{"formula": "HgSc2Se2Te2", "sg": "C2", "case": "on the lattice of HgGa2Se2Te2", "xc": "HSE", "theoretical electronic band gap [eV]": 1.73}
{"formula": "LiYAuTl", "sg": "F-43m, cubic", "xc": "GGA-PBEsol", "remark": "without LO-TO splitting", "highest optical phonon frequency at Γ [cm^-1]": 305}
{"formula": "SrCdSSe", "sg": "R3m, rhombohedral", "xc": "r²SCAN", "mean atomic volume [Å³ per atom]": 25.2}
{"formula": "Mg2Nb2O7", "sg": "C2/m, monoclinic", "xc": "SCAN+rVV10", "theoretical smallest direct gap [eV]": 3.966}
{"formula": "RbKAuAs", "sg": "Ama2", "xc": "OFR2", "relative energy vs. the P21/m polymorph [meV atom⁻¹]": 2.93}
{"formula": "ordered CaHf1.5Zr0.5Ir2", "sg": "C222, orthorhombic", "xc": "r²SCAN", "average distance between Zr and its 4 nearest neighbours [Å]": 2.685}
{"formula": "zincblende gallium(III) nitride", "xc": "r²SCAN", "a [Å]": 4.507, "theoretical density [g/cm³]": 6.074, "average nearest-neighbor distance [Å]": 1.952, "average distance between Ga and its 4 nearest neighbours [Å]": 1.952, "experiment": "a = 4.5 Å (cubic), density = 6.095 g/cm³ (zincblende)"}
{"formula": "LiNbO3-type zinc metagermanate", "sg": "R3c, rhombohedral", "case": "+2% [11-20] uniaxial strain, lateral dimensions fixed", "xc": "HSE", "theoretical electronic band gap [eV]": 3.43}